Calculated properties

Hf2Te6Ti (C2/m), -2% biaxial strain parallel to (100)
functional: HSE06+D3(BJ)
DOS near EF (about ±0.2 eV): 0.157 states/eV per atom

CLa2Pb2Ru2 (C2/m), at 1 GPa
functional: AM05
DOS near EF (about ±0.2 eV): 0.588 states/eV per atom

Co2SnZr2 (P4/mbm), uniaxially strained by -1.5% along [001]
functional: r2SCAN meta-GGA
DOS near EF (about ±0.2 eV): 0.685 states/eV per atom
energy difference ΔE with respect to the unstrained lattice: 1.466 meV per atom
axial stress under uniaxial loading (tensile positive): -1.946 GPa

NiSi (Pmmn), applied [001]–[010] shear of +3.38%
functional: WC
DOS near EF (about ±0.2 eV): 0.282 states/eV per atom
average electron speed at the Fermi level: 5.813 10⁵ m/s
energy difference ΔE with respect to the unstrained lattice: 5.052 meV per atom
tangential stress: 4.217 GPa

CuRuSr2Zn6 (C2/m)
functional: DFT (PBEsol)
DOS near EF (about ±0.2 eV): 0.489 states/eV per atom
Voigt–Reuss–Hill shear modulus: 23.59 GPa
VRH-averaged elastic modulus E: 63.08 GPa
Poisson's ratio (Hill): 0.337
longitudinal sound velocity vl (polycrystalline): 3.982 km s⁻¹
polycrystalline transverse sound velocity: 1.974 km s⁻¹

MnPRh (P-62m)
functional: rMS-RPBEl
DOS near EF (about ±0.2 eV): 0.403 states/eV per atom
near-EF spin polarization: -56.42 %
highest spin moment of any atom: 3.466 μB

HfTi2Se6 (C2/m)
functional: optPBE-vdW
DOS near EF (about ±0.2 eV): 0.235 states/eV per atom

C3HfNTa4 (Cm), +1% uniaxial deformation along [100], cell otherwise fixed
functional: LDA (VWN)
DOS near EF (about ±0.2 eV): 0.441 states/eV per atom

Fe (Fm-3m), +1.5% uniaxial strain along [111], other dimensions held
functional: WC
DOS near EF (about ±0.2 eV): 1.635 states/eV per atom
average electron speed at the Fermi level: 3.734 10⁵ m/s
near-EF spin polarization: -9.21 %

PtAlIn (P4/nmm), +2.25% uniaxial strain along [100]
functional: SCAN
DOS near EF (about ±0.2 eV): 0.380 states/eV per atom

Al3Np (Pm-3m), uniaxially strained by +3% along [110]
functional: r2SCAN meta-GGA
remark: not the ground state
DOS near EF (about ±0.2 eV): 0.521 states/eV per atom
average electron speed at the Fermi level: 5.036 10⁵ m/s
near-EF spin polarization: 13.67 %
highest spin moment of any atom: 3.661 μB
energy difference ΔE with respect to the unstrained lattice: -35.98 meV per atom
axial stress under uniaxial loading (tensile positive): 2.392 GPa
expt.: unstrained Al3Np (AuCu3 type, Pm-3m): ordered moment = 1.2 μB (for Np, neutron diffraction or Mössbauer)

Co3IrNi2Ru2 (Pmmm), -1.5% biaxial strain parallel to (001)
functional: OFR2
DOS near EF (about ±0.2 eV): 1.080 states/eV per atom
near-EF spin polarization: -5.34 %
highest spin moment of any atom: 1.645 μB

AgInLi2 (F-43m)
functional: LAK
DOS near EF (about ±0.2 eV): 0.303 states/eV per atom
average electron speed at the Fermi level: 11.09 10⁵ m/s

Co4GeMg3 (P4/mmm), at 10 GPa
functional: HSE06 hybrid DFT
DOS near EF (about ±0.2 eV): 0.295 states/eV per atom
near-EF spin polarization: -8.84 %
highest spin moment of any atom: 1.656 μB

LaAuAg (I4mm), on the lattice of HfAuAg
functional: PBEsol+U
DOS near EF (about ±0.2 eV): 0.421 states/eV per atom
average electron speed at the Fermi level: 6.744 10⁵ m/s

CoRu2W (Pmm2)
functional: r²SCAN+rVV10
DOS near EF (about ±0.2 eV): 0.749 states/eV per atom

GaMnNi6 (P4/mmm), -2.4% uniaxial deformation along [001], cell otherwise fixed
functional: rMS-RPBEl
DOS near EF (about ±0.2 eV): 0.593 states/eV per atom
near-EF spin polarization: -21.47 %
highest spin moment of any atom: 3.345 μB

CuIn5Pd4 (P3m1), -1% biaxial strain parallel to (0001)
functional: DFT (PBEsol)
DOS near EF (about ±0.2 eV): 0.416 states/eV per atom
energy difference ΔE with respect to the unstrained lattice: 0.742 meV per atom
mean in-plane stress σ∥ (positive = tensile): -0.659 GPa

FeNi4Pt4Ru (P4mm), +0.75% biaxial strain parallel to (110)
functional: HSE06 hybrid DFT
DOS near EF (about ±0.2 eV): 0.408 states/eV per atom
near-EF spin polarization: -7.17 %
highest spin moment of any atom: 3.424 μB

Ba2InLi6 (P-3m1)
functional: HISS
remark: doubtful: the k-mesh, or the interpolation on it, may be too coarse
DOS near EF (about ±0.2 eV): 0.451 states/eV per atom

Ag2Au5Mg (I4/mmm)
functional: HSE06 hybrid DFT
DOS near EF (about ±0.2 eV): 0.218 states/eV per atom

LaO6SbTa (P312)
functional: DFT (PBEsol)
DOS near EF (about ±0.2 eV): 0.466 states/eV per atom

CoNi2Zn (P4/mmm)
functional: HSE06 hybrid DFT
DOS near EF (about ±0.2 eV): 0.274 states/eV per atom
near-EF spin polarization: -27.49 %
highest spin moment of any atom: 2.133 μB

In7Mg (Fm-3m)
functional: WC
remark: doubtful
DOS near EF (about ±0.2 eV): 0.337 states/eV per atom

ordered LiGa1.5Al0.5In (Immm)
functional: r2SCAN meta-GGA
DOS near EF (about ±0.2 eV): 0.349 states/eV per atom

1T-ZrTe2 (P-3m1)
functional: LDA+SOC
DOS near EF (about ±0.2 eV): 0.341 states/eV per atom
average electron speed at the Fermi level: 4.419 10⁵ m/s

Ti4MoSi3 (Cmmm), at 2 GPa
functional: r2SCAN meta-GGA
DOS near EF (about ±0.2 eV): 0.816 states/eV per atom

Si2Ta (C2/m), in the TaAs2 lattice
functional: revTPSS
DOS near EF (about ±0.2 eV): 0.506 states/eV per atom

PdSe2Zr6 (P-62m), at 15 GPa
functional: vdW-DF3-opt2
DOS near EF (about ±0.2 eV): 0.556 states/eV per atom

Ca2Cu2Mg3 (C2/m)
functional: AM05
DOS near EF (about ±0.2 eV): 0.483 states/eV per atom

AgSe2Sm (R-3m)
functional: r²SCAN+SOC
remark: doubtful: the cells may be in different spin or electronic states, so their differences needn't come from the stated change
DOS near EF (about ±0.2 eV): 1.221 states/eV per atom
magnitude of the largest atomic orbital magnetic moment: 1.040 μB

WMoCo3Al3 (Pmm2)
functional: r2SCAN meta-GGA
DOS near EF (about ±0.2 eV): 0.415 states/eV per atom
near-EF spin polarization: -4.11 %
highest spin moment of any atom: 1.890 μB